With r2SCAN on HSE06 geometries, we obtain for Ge on Zr's site next to Ge on Zr's site in monoclinic ZrO2 in P21/c (charge +1, spin 1/2, about Ci symmetry, nucleus: Zr with 7 O at 2.04 to 2.29 Å, 4.81 Å from the atom with the most spin, mean of 2 alike) (remark: the isotropic part lacks core polarization; in a test radical the isotropic part was over 25% off the all-electron value) an axial ⁹¹Zr hyperfine coupling b (A∥ = a + 2b) of -0.02 MHz.